Computed values

low-density a-InGaZnO4 (ρ = 4.75 g/cm³), O atom (bonded to 1 In, 1 Ga and 1 Zn; 3.91 Å from the defect) at an O vacancy holding one H (charge +1; as H on metal; the missing O was bonded to 2 In, 1 Ga and 1 Zn; nearest metals Zn at 2.1 Å, Ga at 2.2 Å, In at 2.6 Å, In at 2.7 Å and Ga at 3.3 Å) by r2SCAN (remark: not checked against measurements; a learned potential made the glass; without the cell's charged background, about 0.2 eV higher per unit of positive charge; with the core hole its sign may differ) => initial-state O 1s binding-energy shift (relative to its element's mean in the defect-free film) -0.26 eV, initial-state O 1s binding-energy shift (relative to the same atom without the defect) 0.02 eV
amorphous Si3N4 with 4.3 NH2 and 4.3 NH per nm², reaction N-H* + SiH(NMe2)3 → N-Si(NMe2)3* + H2 (SiH(NMe2)3 = tris(dimethylamino)silane), 1.16 nm² cell, gas at 10 Pa by transition-state theory on ωB97M-V//r2SCAN+rVV10 (remark: r2SCAN+rVV10 missed its lab check on sticking probabilities; its edge-sharing tetrahedra may be unusually reactive; one patch of a glass that a learned potential made; the adsorbed and transition states count from slightly different forms of the surface; the slab has a lower form; with estimated vibrations) => log10 of the net rate per site in s⁻¹, ignoring competing reactions (150 °C) -14.9, log10 of the net rate per site in s⁻¹, ignoring competing reactions (250 °C) -12.5, log10 of the net rate per site in s⁻¹, ignoring competing reactions (350 °C) -10.9, log10 of the net rate per site in s⁻¹, ignoring competing reactions (450 °C) -9.8
isolated neutral Cd–W atom pair, pair energy minus the sum of the isolated-atom energies, lowest state found by scalar-relativistic PBE0 (remark: not checked against measurements; lacks spin-orbit coupling, which matters here) => interaction energy (1.8 Å apart) 10.39 eV, interaction energy (2 Å apart) 4.380 eV, interaction energy (2.2 Å apart) 1.510 eV, interaction energy (2.4 Å apart) 0.196 eV, interaction energy (2.6 Å apart) -0.339 eV
a-InZnO (In:Zn = 1:3), Zn atom (bonded to 3 O at 1.91 to 1.95 Å), quenched structure 3, no defects by r2SCAN with semicore states (remark: such values missed their lab check; a learned potential made the glass) => quadrupole coupling C_Q of ⁶⁷Zn 47.9 MHz
α-cristobalite SiO2(101) with 4.9 Q³ silanols/nm², S atom (in HHfI2S; bonded to H and Hf; accepting an H bond from O) of the adsorbed product of the step O-HfI3* + H2S → O-HfI2(SH)* + HI (earlier: HfI4 binds at O-H and loses I as HI), 0.61 nm⁻² coverage by r2SCAN ΔSCF on r2SCAN+rVV10 geometries (remark: not checked against measurements; the product may have lower forms) => core-level S 2p3/2 binding-energy shift (relative to S bonded to 2 H in gaseous H2S) -2.30 eV, initial-state part of the S 2p3/2 shift (relative to S bonded to 2 H in gaseous H2S) -0.27 eV, final-state (screening) part of the S 2p3/2 shift (relative to S bonded to 2 H in gaseous H2S) -2.03 eV
cyclo[CH(SiI)CHCHCHCH] on the Si termination of IrSi(011) (axis setting b < a < c) by optB88-vdW//rev-vdW-DF2 (remark: the same calculation in rev-vdW-DF2 missed its lab check) => formation energy (against HI(g), SiH4(g), CH4(g) and H2(g)) 2.73 eV
hydroxylated monoclinic HfO2(001), with 7.6 bridging OH per nm², after replacing 5.7 OH per nm² by Br, removal of one surface atom as HfBr4(g), 1.05 nm² cell by r2SCAN+rVV10 (remark: not checked against measurements; an upper bound) => removal energy (at the easiest site found, with any ligands taken from the surface) 4.08 eV
adsorbed In cluster of size n = 2 on an isolated MoS2 monolayer with a 1/16 fraction of S vacancies in its top S plane, lowest-energy geometry found, no chemical reaction with the support by r2SCAN+rVV10 (remark: this method missed its lab check; each separated part has a vacancy of its own; the flat form isn't level) => binding energy per atom against isolated adatoms (positive if bound) -0.16 eV, energy to detach one atom as an isolated adatom -0.33 eV
hydroxylated (0001) surface of α-Al2O3 with a bridging OH density of 15.3 nm⁻², surface O atom (bonded to H and 2 Al, and to Ru of the adsorbate; donating 2 H bonds to O; 0.1 Å above the adsorbate-free surface's top heavy atom) beside the adsorbed product of the step Ru(dmbd)(CO)3 → Ru(dmbd)(CO)2* + CO (dmbd = 2,3-dimethylbutadiene), 0.73 nm⁻² coverage by HSE06 ΔSCF on r2SCAN+rVV10 geometries (remark: its lab check passed, but had no case like this; the product may have lower forms) => core-level O 1s binding energy (from the vacuum level of the adsorbate-free surface, calibrated to one measured line) 535.63 eV, core-level O 1s binding-energy shift (relative to the substrate's own line) 1.47 eV
wurtzite AlN with B on 4.17% of the cation sites, (0001) film at +3% biaxial strain, one quasi-random Al46B2N48 cell by r2SCAN+rVV10 => mean Born effective charge of Al (perpendicular to c) 2.54 e, mean Born effective charge of Al (along c) 2.74 e, mean Born effective charge of B (perpendicular to c) 2.47 e, mean Born effective charge of B (along c) 2.28 e, mean Born effective charge of N (perpendicular to c) -2.54 e, mean Born effective charge of N (along c) -2.72 e
OH-covered Cu2O(100) (5.6 bridging OH per nm²), a model for native Cu oxide, reaction O-H* + AlMe2(OiPr) → O-AlMe(OiPr)* + CH4 (AlMe2(OiPr) = isopropoxodimethylaluminium), surface cell area 1.43 nm² by rev-vdW-DF2//r2SCAN+rVV10 (remark: r2SCAN+rVV10 missed its lab check on barriers; includes a rearrangement of the surface) => activation barrier (from the adsorbed state) 0.62 eV
Ta3N5 (Cmcm), interstitial Ar, with the pure elements as reservoirs by rev-vdW-DF2 with HSE06 band edges (remark: a lower state may be missing; not checked against measurements) => formation energy with Fermi level in mid gap 3.24 eV, most stable charge with Fermi level in mid gap 0.00 e
Mo(110), with half a layer of O in threefold hollows (2×1), tetrakis(dimethylamido)hafnium adsorbed, 1.12 nm² cell by RPBE//r2SCAN+rVV10 (remark: not checked against measurements; the adsorbed molecule has a nearly broken bond) => molecular adsorption energy (negative if bound) 0.66 eV
B-Ta2O5 (C2/c), Ti on Ta's site by r2SCAN with HSE06 band edges (remark: less sure for a partly filled d or f shell; the host's gap is unsure; this method missed its lab check) => transition level above valence band (-1/-2) 4.38 eV, transition level below conduction band (-1/-2) 0.36 eV
gaseous NbCl2, name: niobium dichloride by ωB97M-V//ωB97X-D3(BJ) (remark: not checked against measurements; a ground state's spin is unsure) => adiabatic electron affinity 1.46 eV, anion vertical detachment energy 1.49 eV
hydrogen-transfer step NH3* + Me-amd* → NH2* + HMe-amd* over Ru(10-11), HMe-amd: N,N'-dimethylacetamidine, Me-amd: N,N'-dimethylacetamidinate by RPBE//rev-vdW-DF2 (remark: not checked against measurements) => reaction energy (each species adsorbed separately) 0.09 eV
gas-phase SiH3⁺ formation via e⁻ + Ir(SiH3)(CO)3 → Ir(CO)3 + SiH3⁺ + 2e⁻ by r2SCAN-D4//ωB97X-D3(BJ) (remark: not checked against measurements) => thermochemical threshold energy at 0 K 11.29 eV
hydroxylated (-111) surface of monoclinic ZrO2, with 4.5 bridging OH groups per nm², reaction RuCpEt(CO)2 → Ru(C5H5)Et(CO)* + CO (RuCpEt(CO)2 = dicarbonyl(cyclopentadienyl)(ethyl)ruthenium), surface cell area 1.33 nm² by optB88-vdW//r2SCAN+rVV10 (remark: not checked against measurements) => reaction energy (from the separated reactants to the adsorbed products) -0.16 eV, reaction energy (from the separated reactants to the separated products) 0.36 eV, desorption energy of the gaseous product 0.53 eV
non-crystalline In–Ga–Zn oxide with [In]:[Ga]:[Zn] = 1:1:4, In atom (bonded to 5 O; 2.62 Å from the defect) at an O vacancy (charge +2; the missing O was bonded to 2 In, 1 Ga and 1 Zn; nearest metals In at 1.9 Å, Zn at 2.0 Å, Ga at 2.4 Å, In at 2.6 Å and Zn at 3.2 Å) by r2SCAN (remark: not checked against measurements; a learned potential made the glass; without the cell's charged background, about 0.2 eV higher per unit of positive charge; with the core hole its sign may differ) => initial-state In 1s binding-energy shift (relative to its element's mean in the defect-free film) -0.07 eV, initial-state In 1s binding-energy shift (relative to the same atom without the defect) -0.14 eV
wurtzite ZnO doped with 16.7% Mg on the cation sites, (0001) film under +1% biaxial strain, one quasirandom Zn40Mg8O48 supercell, lowest of the unconstrained polarization-reversal paths found, 48 f.u. reversed by r2SCAN+rVV10 => volume per cation site (at the transition state) 23.90 Å³, c/a ratio (at the transition state) 1.587, computed band gap (at the transition state) 1.63 eV
clean Ir(111) surface, surface Ir atom (bonded to 9 Ir, and to Cl and Mo of the adsorbate; 0.1 Å above the adsorbate-free surface's top heavy atom) beside intact adsorbed MoOCl4, 0.98 nm⁻² coverage by RPBE ΔSCF on r2SCAN+rVV10 geometries (remark: its lab check passed, but had no case like this; partly dissociated, with a bond stretched by over 18%; at best metastable, as a reacted form is lower) => core-level Ir 4f7/2 binding energy (from the Fermi level, calibrated to one measured line) 60.59 eV, core-level Ir 4f7/2 binding-energy shift (relative to the substrate's own line) -0.22 eV
gaseous Co(SiCl3)(CO)4, name: tetracarbonyl(trichlorosilyl)cobalt by binary-encounter-Bethe (BEB) theory on Hartree-Fock orbitals with an ωB97M-V threshold (remark: not checked against measurements; its ionization threshold is unsure; Hartree-Fock's electronic state may differ from DFT's) => electron-impact ionization rate coefficient (Maxwellian electrons, kT = 2 eV) 3.7e-16 m³/s, electron-impact ionization rate coefficient (Maxwellian electrons, kT = 3 eV) 3.1e-15 m³/s, electron-impact ionization rate coefficient (Maxwellian electrons, kT = 5 eV) 2.2e-14 m³/s, electron-impact ionization rate coefficient (Maxwellian electrons, kT = 10 eV) 1.3e-13 m³/s
the aqueous conversion of [YF3(OH)(H2O)2]⁻ (distorted octahedral, singlet) to [YF3(OH)(H2O)3]⁻ (capped trigonal prismatic, singlet), balanced by liquid water by LC-ωPBE-D3(BJ)/SMD//B3LYP-D4 with no outer waters (remark: not checked against measurements) => standard Gibbs energy change at 25 °C 28.0 kJ/mol
Si(100)-(2×1):Cl with Cl–Si–Si–Cl dimers, N atom (bonded to 2 H and C, and to Si of the surface; donating an H bond to Cl) of intact adsorbed BuNH2, 0.85 nm⁻² coverage by r2SCAN ΔSCF on r2SCAN+rVV10 geometries (remark: not checked against measurements) => core-level N 1s binding-energy shift (relative to N bonded to 2 H and C in gaseous BuNH2) 1.46 eV, initial-state part of the N 1s shift (relative to N bonded to 2 H and C in gaseous BuNH2) 3.98 eV, final-state (screening) part of the N 1s shift (relative to N bonded to 2 H and C in gaseous BuNH2) -2.52 eV